| compound | space group | case | theory | remark | result |
|---|---|---|---|---|---|
| gas-phase dissociation SeH(NHtBu)⁺ → SeH + NHtBu⁺ (rearranged) | - | - | ωB97M-V//ωB97X-D3(BJ) | not checked against measurements; the ion is at best metastable | dissociation energy (T = 0 K) -0.59 eV |
| SiH3 adsorbed on Co/Si-terminated CoSi(100) precovered with 1.9 (EtCp) per nm² | - | 1.56 nm² cell | rev-vdW-DF2 | - | Bader charge on the adsorbate (net) 0.02 e; Δφ on adsorption 0.06 eV; maximum harmonic vibrational wavenumber of the adsorbate 2097 cm^-1 |
| the reaction Ru(EtCp)(dmpd)* → Ru(EtCp)* + dmpd* on Ru(10-15) | - | dmpd: 2,4-dimethylpentadienyl | harmonic transition-state theory on rev-vdW-DF2 | this method missed its lab check on barriers | log10(k1/s⁻¹), forward step, T = 200 °C 10.9; log10(k1/s⁻¹), forward step, T = 300 °C 11.3; log10(k1/s⁻¹), forward step, T = 400 °C 11.6 |
| aqueous conversion of [Ta(C6H12NO3)(OH)2] (distorted octahedral, singlet, ligand bound by 3 alcohol O and 1 amine N) to [Ta(C6H13NO3)(OH)3] (pentagonal bipyramidal, singlet, ligand bound by 2 alcohol O, 1 alcohol OH and 1 amine N, protonated at coordinated alcohol O) | - | balanced by liquid water; ligand, in any protonation state: triethanolamine | PBE0-D3(BJ)/SMD//B3LYP-D4 with no outer waters | not checked against measurements | ΔG°(25 °C) 35.1 kJ mol⁻¹ |
| zincblende GaP | - | Ta_Ga center, M_tot = 2 μ_B at q = 0, M_tot = 1 μ_B at q = -1 | DD-r2SCAN | the spin is unsure | mass-weighted atomic displacement between the relaxed 0 and -1 charge states 0.95 amu^½ Å; max. atomic displacement, 0/-1 0.05 angstrom |
| transition state 2 of the SiF3-OSi(OH)3 + HF2⁻ reaction in aqueous solution (Si–O scission, cluster model of SiO2) | - | no further explicit waters, etchant at 1 mol/L, associative path; at this point: Si-F forms and H transfer | ωB97M-V/SMD//B3LYP-D4 | - | Wiberg bond order between the central Si and the leaving O 0.44; IAO net charge q(Si) of the central atom 2.03 e; q_IAO(leaving O) -0.94 e; bond order (Wiberg) of the nascent Si–F bond 0.24 |
| carbon interstitial close to the amorphous Al2O3/amorphous InGaZn4O7 interface | - | 3.5 Å into the amorphous InGaZn4O7 from interface 2, bonded to 3 O at charge +4, bonded to 1 In + 2 O at charge +2 | HISS | one site in one model; a metastable level in HSE06; includes a wider rearrangement of the stack; the same calculation in HSE06 missed its lab check | E(+3/+2) − EV, with EV of amorphous InGaZn4O7 1.03 eV |
| rhombohedral LaAlO3 | - | Ni_Al center, M_tot = 0 μ_B at q = +1, M_tot = 1 μ_B at q = 0 | DD-r2SCAN | such barriers missed their lab check, and real ones can be far lower | classical barrier to hole trapping by the defect in charge state 0, from configuration-coordinate curves 0.02 eV; hole capture barrier from Marcus theory (initial charge state 0) 0.01 eV |
| bimolecular gas-phase exchange InF3 + TiCl4 → InClF2 + TiCl3F | - | - | PBE0-D3(BJ)//ωB97X-D3(BJ) | not checked against measurements | molar reaction enthalpy ΔrH at T = 298 K -84.8 kJ mol⁻¹ |
| tantalum (110) surface, bare before adsorption, with 13.0 × 10¹⁴ O atoms/cm² adsorbed | - | reaction H2O(g) → O(surface) + H2(g), lateral cell area of 0.92 nm² | r2SCAN+rVV10 | this method missed its lab check | average reaction energy from zero to this coverage -2.49 eV |
| amorphous In-Zn mixed oxide with a molar In-to-Zn ratio of 5:1 | - | In atom (bonded to 5 O and 1 H; to 5 O without the defect; 1.99 Å from the defect) at interstitial H (charge -1; as H on metal; nearest metals In at 1.9 Å, In at 2.0 Å, Zn at 2.7 Å, In at 3.2 Å and In at 3.4 Å) | r2SCAN meta-GGA | not checked against measurements; a learned potential made the glass; usually not the lowest form at this charge; without the cell's charged background, about 0.2 eV higher per unit of positive charge; with the core hole its sign may differ | initial-state chemical shift of the In 1s binding energy from its mean in the defect-free film -0.11 eV; In 1s binding energy shift without final-state effects, relative to the same atom in the absence of the defect -0.01 eV |
| β-Si3N4 | P63/m | Si_N-Si_N pair, charge -1, spin 1/2, on the N site with 3 Si at a mean 1.73 Å and the N site with 3 Si at a mean 1.73 Å, about C1 symmetry, nucleus: Si with 4 N at 1.70 to 1.77 Å, 2.99 Å from the atom with the most spin | DD-PBE0 on HSE06 geometries | this charge is never the stable one; the isotropic part lacks core polarization | ²⁹Si isotropic hf coupling (Axx + Ayy + Azz)/3 -48.1 MHz; anisotropic ²⁹Si hyperfine constant b (A∥ = a + 2b) -2.76 MHz |
| clean wurtzite ZnO(10-10) surface | - | recoil ejection of O from the surface, one trajectory, outermost O atom with 3 O-Zn bonds to the surface given 7.89 eV at 25° from the outward surface normal, random unshadowed azimuth, cell area 1.34 nm², T = 0 K | r2SCAN molecular dynamics | - | local magnetic moment in the atomic spheres of the O at 6.59 fs 0.00 Bohr magnetons; local magnetic moment in the atomic spheres of the O at 12.87 fs 0.00 Bohr magnetons; local magnetic moment in the atomic spheres of the O at 20.38 fs 0.53 Bohr magnetons; local magnetic moment in the atomic spheres of the O at 32.36 fs 1.17 Bohr magnetons; local magnetic moment in the atomic spheres of the O at 46.27 fs 1.30 Bohr magnetons; local magnetic moment in the atomic spheres of the O at 64.04 fs 1.45 Bohr magnetons |
| gaseous GeI2 | - | name: diiodogermylene | binary-encounter-Bethe (BEB) theory on G0W0 levels//ωB97X-D3(BJ) | this method missed its lab check | total electron ionization (EI) cross-section maximum 15.5 Å² |
| gas-phase dissociation Sc(vinyl)3 → Sc(vinyl)2 + C2H3 | - | - | B2GP-PLYP-D3(BJ)//ωB97X-D3(BJ) | not checked against measurements | BDE(0 K) 3.69 eV |
| diffusion of F toward the bulk at the Ni/Si-terminated NiSi(111) surface | - | with b < a < c, the weakest-bound member of an adsorbed layer of F at 5.2 atoms/nm² (4 per cell), the others staying on the surface, from the most stable site in the first 2.15 Å beneath the surface to the most stable site 2.15–4.3 Å beneath it | rev-vdW-DF2 + harmonic transition-state theory | not checked against measurements; metastable, as a structure with another adatom moved lies lower | log₁₀ rate constant (s⁻¹) at 200 °C 8.5; log₁₀ rate constant (s⁻¹) at 300 °C 9.3; log₁₀ rate constant (s⁻¹) at 400 °C 9.8 |
| clean Cu(111) | - | As atom (bonded to 2 H and C, and to Cu of the surface) of intact adsorbed AsH2(tBu), at a coverage of 1.14/nm² | PBEsol ΔSCF on r2SCAN+rVV10 geometries | not checked against measurements | core-level As 3d5/2 binding-energy shift (relative to As bonded to 2 H and C in gaseous AsH2(tBu), after adding the adsorbate-free surface's work function) -0.65 eV |
| (101)-oriented alpha-cristobalite SiO2 with a silanol number of 4.9 OH/nm2 (all single silanols) | - | reaction O-H* + B(OMe)3 → O-B(OMe)2* + MeOH (first ligand exchange), periodic cell with a 1.63 nm² cross section | r2SCAN+rVV10 | - | saddle-point distance R(H···O) of the bond formed in the reaction 1.15 angstrom; saddle-point distance R(B···O) of the bond formed in the reaction 1.60 angstrom; TS bond length of the scissile O-H bond 1.26 angstrom; TS bond length of the scissile B-O bond 1.53 angstrom; lower bound on the magnitude of the unstable-mode frequency at the transition state 897 cm^-1 |
| N_O defect near the interface between amorphous Al2O3 and the amorphous InGa3Zn2O8 beneath it | - | layer: amorphous Al2O3, distance from interface 1: 5.2 Å, bonded atoms: 4 Al | r2SCAN meta-GGA | one site in one model; not converged with the cell's size; the same calculation in HSE06 missed its lab check | effective U for charge state 0 0.72 eV |
| alpha-Al2O3 | - | Cr_Al center, charge +1, spin 1, about C1 symmetry, nucleus: Cr with 6 O at 1.84 to 1.96 Å, part of the defect and with the most spin | PBEsol on HSE06 geometries | transition-metal guests' couplings missed their lab check; the orbital term is left out, and may be large | Fermi contact hyperfine coupling of ⁵³Cr 27.3 MHz; ⁵³Cr dipolar hyperfine coupling A_dip (A∥ = A_iso + 2A_dip) 9.74 MHz |
| ligand-exchange reaction Co(tmeda)Cl2(g) + SiH(CH3)3(g) → CoH(tmeda)Cl(g) + SiCl(CH3)3(g) | - | tmeda: tetramethylethylenediamine | transition-state theory with Eckart tunneling on ωB97M-V//ωB97X-D3(BJ) | not checked against measurements | base-10 logarithm of the high-pressure-limit probability of reaction per collision at 100 °C -20.3; base-10 logarithm of the high-pressure-limit probability of reaction per collision at 200 °C -17.4; base-10 logarithm of the high-pressure-limit probability of reaction per collision at 300 °C -15.5; base-10 logarithm of the high-pressure-limit probability of reaction per collision at 400 °C -14.2 |
| Mo2C | Pbcn | Pt on C's site | r2SCAN meta-GGA | not checked against measurements | heat of solution of platinum (references: bulk Pt, diamond-phase carbon) 5.05 eV |
| amorphous InGaZnO4 with a surface OH density of 6.9 nm⁻² | - | C atom (in C12H33N4Zr; bonded to 2 H, N and C; one of 4 alike) of reacted Zr(NEtMe)4 (turned into C12H33N4Zr (with H from the slab, on Ga and O)), at a coverage of 0.43/nm² | PBEsol ΔSCF on r2SCAN+rVV10 geometries | its lab check passed, but had no case like this; one small patch, and a learned potential made the glass; the surface is metastable, as it has a lower form; other products may be lower | C 1s core-level binding energy (CLBE, from the surface's pre-adsorption vacuum level, aligned to one measured peak) 290.28 eV |
| 4H-SiC | - | Al_C center, quasi-cubic C site, spin moment 0 μB in charge state +5 and 1 μB in charge state +4 | r2SCAN meta-GGA | it has rearranged away from the named sites; an unsure charge correction; one charge would lose its carrier to a band; such barriers missed their lab check, and real ones can be far lower | classical barrier to hole trapping by the defect in charge state +4, from configuration-coordinate curves 0.34 eV; hole capture barrier from Marcus theory (initial charge state +4) 0.34 eV |
| O loss from adsorbed N2O to give N2* and O* on Mo(110) after preadsorption of 2.3 C5H5 per nm² | - | simulation cell of 1.75 nm² in the surface plane | r2SCAN+rVV10//rev-vdW-DF2 | the same calculation in rev-vdW-DF2 missed its lab check on clean surfaces' barriers | reverse activation energy relative to the separately adsorbed products 3.29 eV; ETS − E(gas-phase reactant) -3.45 eV |
| hexagonal La2O3 | P-3m1 | Ni_La center, charge -2, spin 1/2, about C1 symmetry, nucleus: La with 7 O at 2.37 to 2.75 Å, 4.63 Å from the atom with the most spin | HSE06 hybrid DFT | - | spin density integrated over the atom's Voronoi cell 0.003 electrons; integrated p spin density inside the atomic PAW sphere 0.001 electrons; d-projected spin magnetization within the atom's PAW sphere 0.001 electrons; f-electron spin density integrated over the atomic PAW sphere 0.001 electrons |
| glassy In2O3 | - | O atom (bonded to 4 In; 2.72 Å from the defect) at interstitial H (charge +1; as a hydroxyl; nearest metals In at 2.5 Å, In at 2.6 Å, In at 2.7 Å, In at 2.8 Å and In at 3.0 Å) | r2SCAN meta-GGA | such values missed their lab check; a learned potential made the glass; the sign means little, as η is near 1 | ¹⁷O quadrupole coupling constant (C_Q) -0.81 MHz; ηQ 0.99 |
| amorphous In-Ga-Zn oxide (In:Ga:Zn = 1:4:1) | - | O atom (bonded to 2 Ga and 1 Zn; to 1 In, 2 Ga and 1 Zn without the defect; 3.89 Å from the defect) at an O vacancy holding one H (charge -1; as H on metal; the missing O was bonded to 1 In, 1 Ga and 2 Zn; nearest metals Zn at 1.9 Å, Zn at 2.0 Å, Ga at 2.2 Å, In at 2.2 Å and Ga at 3.4 Å) | r2SCAN meta-GGA | such values missed their lab check; a learned potential made the glass; metals trap two of the electrons, and in HSE06 such forms are almost never as stable as charge +1; includes a lasting rearrangement of the glass; the sign means little, as η is near 1 | ¹⁷O quadrupole coupling constant (C_Q) 3.87 MHz; ηQ 0.91 |
| ZrSi2 | Cmcm | diffusion of interstitial copper, unit cell chosen so that c < a < b | r2SCAN meta-GGA | - | Bader charge of Cu in the lowest-energy configuration -0.81 e; Cu magnetic moment in the lowest-energy configuration 0 Bohr magnetons; relaxation volume in the lowest-energy state 11.1 Å3; shortest Cu-Si distance in the lowest-energy state 2.27 angstrom; shortest Cu-Zr distance in the lowest-energy state 2.92 angstrom |
| Ti2AlN | P63/mmc | Mg migration by the interstitial mechanism | PBEsol on r2SCAN geometries | not checked against measurements; a structure wasn't relaxed in its final electronic state | migration barrier within the (001) plane 0.32 eV; upper bound on the barrier to 3D long-range migration, Em 7.44 eV; highest saddle-point energy along the Mg diffusion path relative to bulk Mg 3.65 eV |
| surface reaction Al(N(CH3)2)(C5H5)(ad) → Al(C5H5)(ad) + N(CH3)2(ad) on Al-terminated Ni2Al3 (10-11) | - | - | harmonic transition-state theory on r2SCAN+rVV10//rev-vdW-DF2 | the same calculation in rev-vdW-DF2 missed its lab check on barriers | log10(k1/s⁻¹), forward step, T = 200 °C 4.6; log10(k1/s⁻¹), forward step, T = 300 °C 6.4; log10(k1/s⁻¹), forward step, T = 400 °C 7.6; 300 °C reverse rate constant per site at unit coverages, log10(k/s⁻¹) 5.5 |
| wz-CdS (P6_3mc) with Cl substituting on 6.25% of the S sites, 1.2×10²¹ cm⁻³ | - | periodic doping, neutral charge state, lattice vectors held at pristine r2SCAN+rVV10 values, SOC off | LAK on r2SCAN geometries | not checked against measurements | EF − EC (undoped host with the same number of electrons in jellium) 1.286 eV |